Computed values

According to PBEsol on HSE06 geometries, S on the C site next to an interstitial N atom (S_C–N_i) in 4H-SiC (4H, charge state 0, S = 1/2, C(h) site, approx. C1 symmetry) (remark: this charge is never the stable one) has a net spin on all the C atoms of 0.32 electrons, a net spin on all the N atoms of 0.00 electrons, a net spin on all the S atoms of 0.02 electrons and a net spin on all the Si atoms of 0.65 electrons.